Q: What does r2SCAN meta-GGA give for Mg4RhZn3 (space group P4/mmm)?
A: The plasma frequency is 6.55 eV, the rms Fermi velocity is 9.82 ×10⁵ m/s, the resistivity times mean free path is 11.5 ×10⁻¹⁶ Ω m², the lowest plasma frequency is 6.26 eV, the highest plasma frequency is 6.68 eV and the resistivity times mean free path along best axis is 11.3 ×10⁻¹⁶ Ω m².